Simulation summary

formula, symmetry, functional, result
W2Mo3, I4/mmm, SevenNet-0 (machine-learned potential), lowest q = 0 optical phonon frequency ν_opt (minus sign if imaginary) 62.97 cm^-1
Ca2IrSi, Amm2, OFR2, average volume per atom 23.6 Å³ per atom